| crystal | space group | case | theory | remark | result |
|---|---|---|---|---|---|
| ordered Ge1.5Si1.5N4 | R-3m | V_Si^0 (6-fold site), 28-atom cell | mBJ | - | M_tot per cell 4 μ_B; max. atomic spin moment m_s 0.477 μ_B |
| Ge2SiN4 | Pm | Ge_i^0, 28-atom cell | DFT (PBEsol) | - | calculated maximum gap around the Fermi energy 1.532 eV; calculated energy gap between occupied and unoccupied states 1.532 eV |
| (001) rock-salt lead selenide surface | Fm-3m | 9.3 Å film | SCAN | doubtful: it includes the strain energy of another functional's geometry | surface energy σ 0.3 J m⁻² |
| (001) pyrite-type palladium diarsenide surface | - | 9.0 Å film | r2SCAN meta-GGA | - | surface energy σ 0.9 J m⁻² |
| MnFe2Co | P4mm | Ti_Mn, 25% Ti | DFT (PBEsol) | - | density of states within about 0.4 eV of the Fermi energy 0.829 states/eV per atom; spin polarization around the Fermi energy 24.92 %; M_tot per cell 28.66 μ_B; max. atomic spin moment m_s 2.583 μ_B |
| Li2AgSn | Fm-3m | - | rSCAN | doubtful: it includes the strain energy of another functional's geometry | formation enthalpy -0.3 eV per atom |
| (100) ordered MoAs0.5P0.5 surface | Pmn21 | 6.5 Å film | r2SCAN meta-GGA | - | workfunction 4.4 eV |
| indium(I) bromide | Cmcm | freestanding sheet, 2 layers | DFT-LDA | - | electron band mass 0.21 m₀ |